C11H11ClN4O2 (Cc) by hybrid DFT (HSE06) → calculated lowest direct bandgap 4.10 eV, calculated band gap with SOC 4.09 eV
Zr4BiAsP2 (P-6m2) by DFT (r2SCAN) → n(As 4s) per atom summed over filled states 1.6, arsenic 4s band centre (filled states only, Fermi level at zero) -11.15 eV, n(As 4p) per atom summed over filled states 3.8, arsenic 4p band centre (filled states only, Fermi level at zero) -3.15 eV, n(P 3p) per atom summed over filled states 3.7, phosphorus 3p band centre (filled states only, Fermi level at zero) -4.13 eV
Zr(PO4)F (C2/c) by hybrid DFT (HSE06) → calculated lowest direct bandgap 6.22 eV, calculated band gap with SOC 6.14 eV
intermetallic La2MgAu3Sn4 (P-4m2) by DFT (r2SCAN) → Re(ε) at 633 nm 2.4, ε_2 at 633 nm 23